K2H4CoS2O10 (P-1, triclinic) by HSE06 -> calculated E_gap 4.9 eV
magnesium gallate (MgGa2O4) (Cmce, orthorhombic) by PBEsol -> V/N 11 Å^3/atom
Sr3In2O5Te (P4/mmm, tetragonal) by SevenNet-l3i5 (machine-learned potential) -> VRH shear modulus G 26.73 GPa, VRH Young's modulus 71.57 GPa, c11 129.0 GPa, c12 104.1 GPa, c13 40.35 GPa, c33 85.20 GPa
NbZn2Al (P4/mmm, tetragonal) by PET-MAD-S 1.6 (machine-learned potential) -> VRH shear modulus G 74.20 GPa, VRH Young's modulus 186.4 GPa, c11 189.9 GPa, c12 96.61 GPa, c13 94.94 GPa, c33 193.4 GPa
Cr2NbTe6 (P-31m, trigonal) by r2SCAN+rVV10 (remark: not the ground state) -> V/N 27 Å^3/atom
HfSb (Fm-3m, cubic) by BEEF-vdW (remark: doubtful: it includes the strain energy of another functional's geometry) -> total-energy difference E − E_P63/mmc 124.7 meV/atom
RhNiCuAl (Pmmm) by WC (remark: doubtful: it includes the strain energy of another functional's geometry) -> ΔHf -0.4 eV/atom
ThMn2Si2 (I4/mmm, tetragonal), spins parallel by LDA -> total magnetic moment per atom 0.6 μB per atom
Cu3AgO4 (P2, monoclinic) by MACE-MPA-0 (machine-learned potential) -> ΔHf -0.6 eV/atom
NaLuTe2 (R-3m, rhombohedral) by CAM-B3LYP+SOC -> calculated E_gap 4.2 eV
SrCu2Se4 (I41/a, tetragonal), +1.2% biaxial strain in the (001) plane by PBEsol -> energy relative to the unstrained structure 0.651 meV/atom, average in-plane stress (tensile positive) 0.267 GPa
RuNi3Pt2 (P3m1) by r2SCAN -> total magnetic moment per atom 0.3 μB per atom
ScAgHfSe4 (Imma, orthorhombic) by r2SCAN -> average electron effective mass 0.29 m_e
Zr3Pd4Sb2As2 (I-42m, tetragonal), on the lattice of Zr3Ni4Sb2As2 by AM05 -> density of states within about 0.4 eV of the Fermi energy 0.371 states/eV per atom
C10H6B2F4N4 (C2/m), at 6 GPa by LDA -> average electron effective mass 3.76 m_e
1T-tantalum disulfide (P-3m1, trigonal) by LDA -> density of states within about 0.2 eV of the Fermi energy 0.497 states/eV per atom, mean carrier speed at the Fermi energy 5.299 10⁵ m/s
HfSnSe2Te2 (Cm, monoclinic) by rVV10 -> ΔHf -0.6 eV/atom
L1₂-ordered Pt3Ag, -0.5% uniaxial strain along [110] by SCAN -> mean carrier speed at the Fermi energy 4.206 10⁵ m/s
AgCo4Ni3 (P3m1) by r2SCAN -> V/N 12 Å^3/atom
MnFe2PtNi2 (C2/m, monoclinic) by r2SCAN -> ΔHf -0.2 eV/atom
Li2HgGeS2Se2 (Fmm2, orthorhombic) by HSE06 -> calculated density 4.609 g cm⁻³, nearest-neighbor distance averaged over all atoms 2.357 Å, a-axis lattice constant 7.954 Å, b 8.124 Å, cell length c 11.36 Å, ⟨dNN⟩ (Ge site, 4-fold coordination) 2.294 Å
Li4LuSc3Te8 (C2/m, monoclinic) by MS1 -> hole effective mass mh* harmonically averaged over directions 0.273 m_e
ErCuO3 (R-3c, rhombohedral) by r2SCAN (remark: not the ground state) -> density of states within about 0.2 eV of the Fermi energy 0.226 states/eV per atom, spin polarization P close to the Fermi level 0.26 %, largest atomic spin magnetic moment 2.906 μB
plutonium(III) oxysulfide (Pu2O2S) (P-3m1, trigonal), +0.8% uniaxial strain along [0001] by r2SCAN -> largest atomic spin magnetic moment 4.950 μB, energy relative to the unstrained structure 0.444 meV/atom, applied uniaxial stress (σ > 0 for tension) 1.149 GPa